With r2SCAN on r2SCAN+rVV10 geometries, we obtain for one He atom in vitreous Y₂Si₂O₇ (at one cell's bottleneck, in a ring of 2 Y, 2 Si and 4 O atoms, centred 1.42 Å from the nearest atom of the undisturbed glass, closest contact He to O 2.04 Å) (remark: not checked against measurements; a learned potential made the glass; bonds of the glass change) a bottleneck energy of the easiest permeation path through the glass, relative to the permeant in vacuum of 1.44 eV and a diffusion barrier (highest point on the lowest-barrier path through the glass, relative to the lowest-energy site) of 1.35 eV.
Calculations on V_O + H near the interface of a-ZrO₂ on a-Al₂O₃ (depth in a-Al₂O₃ = 5.2 Å, relative to interface 1) with r²SCAN (remark: one site in one model; a nearby site is lower; a lower state of another sort isn't counted; a lower structure may be missing; the passivant doesn't stay bonded at the defect; includes a wider rearrangement of the stack; its depth differs with its charge; not checked against measurements) yield an E_b(H) at E_F = E_V of a-ZrO₂ (vs. free H atom, E_b > 0 means bound) of 5.91 eV.
Calculations on an isolated W adatom on Ru(0001) with 25% Ag in the top layer with r2SCAN+rVV10 (remark: this method missed its lab check on metal adatoms; the slab's magnetism may be an artefact; the added element's arrangement is assumed) yield an adsorption energy referenced to the isolated gas-phase atom (negative if bound) of -7.152 eV.
With RPBE//rev-vdW-DF2, we obtain for the dissociation of adsorbed MoF₆ into adsorbed MoF₅ and F on NH-precovered Mo(321) (10.8 NH per nm²) (slab cell with a surface area of 1.11 nm²) (remark: the layer rearranges into a higher form than its reference, and a lower one may exist; further bonds break past the saddle) an activation barrier relative to the adsorbed reactant of 1.97 eV and a saddle-point energy with respect to the gaseous reactant of 0.22 eV.
Calculations on Te on As's site next to a vacancy of Ga in zinc-blende GaAs (F-43m) (charge 0, spin 1, about C3v symmetry, nucleus: As with 4 Ga at 2.45 to 2.48 Å, 4.12 Å from the atom with the most spin, mean of 6 alike) with HSE06 (remark: the ground state is unsure; probably depends on the cell's size) yield a C_Q(⁷⁵As) of 15.6 MHz, an EFG asymmetry (V_xx − V_yy)/V_zz of 0.57, an integrated spin magnetization in the atom's Voronoi volume of 0.044 electrons, an integrated s spin density inside the atomic PAW sphere of 0.001 electrons and an atomic p spin population ρ_p (PAW sphere) of 0.026 electrons.
With r²SCAN, we obtain for a Zn atom (bonded to 4 O; 3.04 Å from the defect) at an O vacancy (charge 0; the missing O was bonded to 3 In; nearest metals In at 1.8 Å, In at 1.9 Å, In at 2.4 Å, Zn at 3.0 Å and In at 3.8 Å) in amorphous In-Zn oxide (In:Zn = 5:1) (remark: not checked against measurements; a learned potential made the glass; with the core hole its sign may differ) an initial-state contribution to the Zn 1s binding energy shift from the average over Zn atoms in the defect-free film of 0.16 eV and a Zn 1s BE shift (initial state only, same atom, defective minus pristine) of 0.06 eV.
Calculations on a Ga atom (bonded to 4 O; 3.78 Å from the defect) at interstitial H (charge +1; as a hydroxyl; nearest metals Ga at 2.3 Å, Zn at 2.4 Å, Zn at 2.5 Å, Zn at 2.5 Å and Ga at 2.9 Å) in amorphous InGaZnO4 of low density (5.53 g/cm³) with LAK on r2SCAN geometries (remark: such values missed their lab check; a learned potential made the glass) yield a ⁷¹Ga QCC (C_Q) of 23.9 MHz.
With r2SCAN+rVV10//rev-vdW-DF2, we obtain for the reaction H2O2* → 2 OH* on Ir(111) precovered with 1.9 hfac per nm² (1.61 nm² cell, hfac: hexafluoroacetylacetonate) (remark: not checked against measurements; an adsorbed state may be short-lived; the layer rearranges into a higher form than its reference, and a lower one may exist) an energy change of the surface reaction, each species adsorbed on its own of -2.50 eV.
With r2SCAN+rVV10, we obtain for a shorted metal-ferroelectric-metal structure of Pca2_1 ZrO₂(001) with W(110) as top and bottom electrodes (8 cation planes thick, bcc W strained to fit the film, abrupt single-domain model, polarization counted from cubic fluorite, with 1/2 N added for each outermost cation at its top interface, polarized toward the top interface) (remark: not checked against measurements) a mid-film out-of-plane polarization as a fraction of the bulk value of 97 %.
With HSE06 on r2SCAN geometries, we obtain for a Ga atom (bonded to 4 O; 3.98 Å from the defect) at interstitial H (charge -1; as H on metal; nearest metals Zn at 1.6 Å, Zn at 1.7 Å, Zn at 2.9 Å, Zn at 3.1 Å and Ga at 3.2 Å) in amorphous oxide of Ga and Zn in the atomic ratio 1:2 (remark: such values missed their lab check; a learned potential made the glass; usually not the lowest form at this charge) a ⁷¹Ga QCC (C_Q) of 27.1 MHz.
With ωB97M-V/SMD//B3LYP-D4, we obtain for the fourth transition state in the aqueous cleavage of the Ti-N bond of Ti(OH)3-NHTi(OH)3 (a cluster model of the oxidised surface of a nitride of Ti) by H2O2 (keeping its O-O bond) (3 further explicit waters, etchant at 1 mol/L, a path on which the metal first binds the new group; at this point: Ti-N breaks and H transfer) a Wiberg bond index (WBI) for the Ti-N bond to the departing group of 0.07, an IAO-derived charge of the titanium center of 1.46 e and a net atomic charge of the leaving N from IAO population analysis of -0.92 e.
Calculations on the AlCl₃F* → AlCl₂F* + Cl* step on Al-terminated D0₂₃-ZrAl₃(110) with RPBE//rev-vdW-DF2 (remark: this method puts whole depositions too far uphill) yield an energy change of the surface reaction, each species adsorbed on its own of -0.59 eV.
With r²SCAN, we obtain for Cu diffusion along the coincidence interface of Ru(0001) with Ti(0001) (commensurate 16:13 supercell, rotated 13.9°, with Ti strained 2.2%/2.2%) (remark: this method missed its lab check; an idealized interface; metastable, as the host can rebuild around the defect) a Cu interstitial/interstitialcy migration energy, [21̄1̄0] direction of 1.63 eV and a Cu interstitial/interstitialcy migration energy, [011̄0] direction of 1.63 eV.
Calculations on a magnesium–tantalum defect pair (Mg_Hf–Ta_Hf) in ordered Hf₀.₅Zr₀.₅O₂ (Pc, monoclinic) (polar orthorhombic phase, Hf and Zr in alternate (001) planes, charge -1, atom: Mg with 7 O at 2.05 to 2.49 Å, part of the defect) with PBEsol ΔSCF on r2SCAN geometries (remark: such values missed their lab check, which had only other elements; the frozen core may make Mg's shifts 10 to 20% too large) yield a Mg 2p BE shift referenced to the magnesium-on-hafnium defect with charge -2 of 0.22 eV.
With HSE06, we obtain for a vacant oxygen site near the boundary between the HfO₂ overlayer and gallium-terminated GaAs(001) (5.7 Å into the amorphous HfO2 from interface 2, the lower cation-terminated (001) face of GaAs against HfO2, at a site bonded to 3 Hf) (remark: one site in one model) a net spin moment, q = 0 of 0.00 μB and a minimum hafnium–hafnium separation across the vacancy in the 0 charge state of 3.28 Å.
With DD-r2SCAN, we obtain for a hafnium–hydrogen defect pair (Hf_Y–Hᵢ) in C-type yttrium(III) oxide (lowest-energy configuration for each charge state) (remark: the pair may not be bound; not checked against measurements) a relaxation volume for q = +2, E_F at the VBM of -3.5 Å3, a relaxation volume at charge +2, Fermi level at the bottom of the conduction band of 5.8 Å3, a (dE_f/dε_∥)_min over orientations, (001) biaxial strain, tension positive, q = +2, E_F = E_VBM of 25 meV/%, a max. slope of formation energy vs. (001) biaxial tensile strain across orientational variants of the defect, q = +2, E_F = VBM of 48 meV/%, a strain derivative of the defect formation energy for uniaxial stress along [110] (tensile strain positive), charge state +2, E_F at the VBM, minimum over defect orientations of -8 meV/% and a maximum strain derivative of the defect formation energy over orientations, uniaxial tension along [110], charge state +2, Fermi level at the VBM of 36 meV/%.
Calculations on a zirconium–zirconium defect pair (Zr_Al–Zr_Al) in aluminium nitride (charge +1, spin 1/2, about Cs symmetry, nucleus: Al with 4 N at 1.86 to 1.91 Å, 3.11 Å from the atom with the most spin) with PBEsol on HSE06 geometries yield an e²qQ/h of ²⁷Al of -3.55 MHz and an integrated spin magnetization in the atom's Voronoi volume of 0.055 electrons.
Calculations on the reaction Al-O + H2 → Al-H + H-O of one molecule with one Al-O bond in vitreous Al₂SiO₅ (averaged over 3 representative bonds) with r2SCAN on r2SCAN+rVV10 geometries (remark: the same calculation in r2SCAN+rVV10 missed its lab check on reaction energies; a learned potential made the glass; the search is unsure in glasses with a metal; many such bonds gave no path; at some sites the attacked bond doesn't fully break) yield a Δ_rE relative to the infinitely separated molecule and glass, negative if exoergic of 2.29 eV.
Calculations on Heᵢ diffusion in vanadium disilicide (P6₂22, hexagonal) (He at the maximum of the energy profile for [001] diffusion, with 1 V and 1 Si as neighbors) with r²SCAN (remark: rough, from a coarse k-mesh) yield an Ω_rel of 9.3 Å3.
Calculations on the band of the bend of OH bonded to Si (mixed with the Si-O stretch of OH bonded to Si; motion of the slab's own bonds; one mode per cell) at the reacting site before the step O-H* + Ir(EtCp)(cod) → O-Ir(cod)* + EtCpH (cod = 1,5-cyclooctadiene) on α-cristobalite SiO2(101) with 4.9 single silanols per nm² (1.6 nm² cell) with rev-vdW-DF2 (remark: such values missed their lab check in r2SCAN+rVV10) yield a harmonic wavenumber of 976 1/cm.
With r2SCAN with semicore states, we obtain for a Zn atom (bonded to 4 O at 1.94 to 2.02 Å) in amorphous oxide of In and Zn in the atomic ratio 1:2 (pristine, quenched model 5) (remark: such values missed their lab check; a learned potential made the glass) an electric quadrupole interaction constant C_Q(⁶⁷Zn) of -14.4 MHz.
With LAK on r2SCAN geometries, we obtain for an O atom (bonded to 3 In; 3.61 Å from the defect) at an O vacancy (charge 0; the missing O was bonded to 3 In; nearest metals In at 1.5 Å, In at 2.3 Å, In at 2.8 Å, In at 3.8 Å and In at 3.9 Å) in amorphous InGaZnO_x (In/Ga/Zn molar ratio 4/1/1) (remark: such values missed their lab check; a learned potential made the glass; includes a lasting rearrangement of the glass) a ¹⁷O quadrupole coupling constant (C_Q) of 4.89 MHz.
Calculations on HCl-dosed m-HfO₂(1̄11), initially clean, at an uptake of 3.1 HCl nm⁻² (1.31 nm² slab cell) with r2SCAN+rVV10 (remark: a rebuilt layer, which a real surface needn't reach) yield a no. of broken back bonds (whole cell) of 2.
Calculations on Ag on Zn's site next to a vacancy of O in wurtzite ZnO (P63mc) (net spin 1 μB at charge +2 and 0 μB at charge +1) with r²SCAN (remark: one vibration describes it poorly; one charge would lose its carrier to a band; such values missed their lab check) yield an effective phonon energy ħΩ in charge state +2, along the +2/+1 configuration coordinate of 8 meV, a dimensionless Huang–Rhys coupling constant S for the defect relaxing in charge state +1 from its charge +2 geometry of 59, an effective phonon energy ħΩ in charge state +1, along the +2/+1 configuration coordinate of 10 meV and a FWHM at 0 K of the luminescence from electron capture by a centre of charge +2 of 0.30 eV.
Calculations on silicon-doped Ga₂O₃ in the α (R-3c) phase (Si on 6.25% of Ga sites, 2.6×10²¹ Si atoms per cm³) (neutral dopants on a regular lattice, r2SCAN cell of the dopant-free crystal, SOC off) with HSE06 on r2SCAN geometries (remark: not checked against measurements) yield a n/N_D of 1 and a calculated energy gap of the pure host crystal of 4.616 eV.
Calculations on N₂O adsorbed on the clean La₂O₃(0001) surface of the hexagonal phase (0.83 intact molecules per nm²) with r2SCAN+rVV10 yield a ΔE_ads (negative means binding) of -0.34 eV.
Calculations on cobalt incorporated on the germanium sublattice (Co_Ge) in rutile germanium oxide (P4₂/mnm, tetragonal) (charge -2, spin 3/2, about D2h symmetry, nucleus: Ge with 6 O at 1.81 to 1.93 Å, 2.84 Å from the atom with the most spin, mean of 2 alike) with HSE06 yield a nuclear quadrupole coupling constant C_Q of ⁷³Ge of -32.0 MHz, an EFG asymmetry (V_xx − V_yy)/V_zz of 0.07, an integrated spin magnetization in the atom's Voronoi volume of -0.001 electrons and an integrated s spin density inside the atomic PAW sphere of -0.002 electrons.
Calculations on GaN (P63mc) with Zr on 6.25% of the Ga sites (2.7×10²¹ cm⁻³) (periodic array of neutral dopants, at the undoped r2SCAN lattice, no spin-orbit coupling) with HSE06 on r2SCAN geometries (remark: not checked against measurements; dopant states pin the Fermi level, so the carrier count is an estimate) yield a ΔE_V on doping (host-core aligned) of -0.140 eV, a spectral weight retained by the valence band edge of 85 %, a Zr-projected weight of the valence-band edge of 0.3 %, a CBM shift upon doping, with host-core alignment of -0.201 eV, a band-unfolding weight of the CBM state of 95 % and a zirconium character of the conduction band edge of 0.9 %.
With r2SCAN+rVV10, we obtain for the etch step *ZrF2 + *O + HF(g) + H2O(g) → *ZrF2-F + *O-H + H2O(g) (HF splitting its H-F bond over ZrF2 and O, with H2O as the proton's relay) on fluorinated monoclinic ZrO2(001), with 7.5 bridging F per nm² (A_cell = 1.07 nm²) (remark: not checked against measurements; no saddle was found; the barrier from the intact adsorbed state is unknown) an E_a from the start of the path of 0.00 eV and an overall reaction barrier, taken as the greatest climb from any state to a later one on the energy profile including desorption of 0.68 eV.
Calculations on Cl on O's site next to Li on Ga's site in β-Ga2O3 (C2/m) (charge 0, spin 1/2, on the Ga site with 4 O at a mean 1.84 Å and the O site with 3 Ga at a mean 1.91 Å, about C1 symmetry, nucleus: Cl with 1 Li at 2.27 Å and 2 Ga at 2.33 to 2.35 Å, part of the defect, 3.01 Å from the atom with the most spin) with HSE06 (remark: the isotropic part lacks core polarization; in a test radical the isotropic part was over 25% off the all-electron value) yield a smallest-magnitude principal value of the ³⁵Cl hyperfine tensor of -0.69 MHz, an intermediate-magnitude principal value of the ³⁵Cl hyperfine tensor of -0.70 MHz and a ³⁵Cl principal hyperfine coupling constant of largest magnitude of 7.23 MHz.
Calculations on an O atom (bonded to 3 Ga; 3.35 Å from the defect) at interstitial H (charge +1; as a hydroxyl; nearest metals Ga at 2.3 Å, Ga at 2.5 Å, In at 2.8 Å, Ga at 2.8 Å and In at 3.3 Å) in amorphous oxide of In and Ga in the atomic ratio 1:5 with LAK on r2SCAN geometries (remark: such values missed their lab check; a learned potential made the glass; includes a lasting rearrangement of the glass) yield a ¹⁷O quadrupole coupling constant (C_Q) of 3.17 MHz.
With r2SCAN with half a core hole, we obtain for an O atom (neighbours Ga at 1.85 Å (which has 4 O), Ga at 1.87 Å (4 O), Ga at 2.03 Å (4 O); 2.97 Å from the defect) at an O vacancy (charge +2; the missing O was bonded to 3 Ga and 1 Zn; nearest metals Ga at 1.9 Å, Zn at 2.4 Å, Ga at 2.4 Å, Ga at 2.5 Å and Ga at 3.2 Å) in amorphous Ga-Zn oxide (Ga:Zn = 5:1) (1 eV broadening, energy scale calibrated to ZnO's measured peak) (remark: such values missed their lab check; a learned potential made the glass) an O K-edge NEXAFS peak position (5th of 5) of 545.2 eV.